First-principles data

Within DFT (LDA), Ti$_4$Ir$_3$RhSb$_4$ (P-43m, cubic) (remark: doubtful: it includes the strain energy of another functional's geometry) is found to have an energy of mixing from TiRhSb and TiIrSb in the F-43m structure of -1.781 meV/atom.
Ti$_2$IrRhSb$_2$ (P-4m2, tetragonal) was studied in DFT (LDA), where its energy of mixing from TiRhSb and TiIrSb in the F-43m structure equals -0.050 meV/atom.